{"compound": "Ti(CH₃)₂Cl₂ adspecies on the Al termination of Al₃Ti(110)", "method": "rev-vdW-DF2", "shortest adsorbate-surface Ti-Ti bond length [Å]": 2.71, "closest Ti(ads)–Al(surf) contact [Å]": 2.75, "closest C(ads)–Al(surf) contact [Å]": 2.14, "closest Cl(ads)–Al(surf) contact [Å]": 2.38, "internal Ti-C bond length of the adsorbate [Å]": 2.35, "internal Ti-Cl bond length of the adsorbate [Å]": 2.45}
{"compound": "Ti(N(CH3)2)Cl2 adsorbed on Si-terminated C54-TiSi2(111)", "method": "rev-vdW-DF2", "shortest adsorbate-surface Ti-Ti bond length [Å]": 2.71, "closest Ti(ads)–Si(surf) contact [Å]": 2.83, "closest N(ads)–Si(surf) contact [Å]": 1.91, "internal Ti-N bond length of the adsorbate [Å]": 2.10, "internal C-N bond length of the adsorbate [Å]": 1.49, "internal Ti-Cl bond length of the adsorbate [Å]": 2.23}